ordered CdSe0.75S0.25 [Pmn21, #31], (210) facet by r2SCAN+rVV10 -> surface energy 0.45 J/m2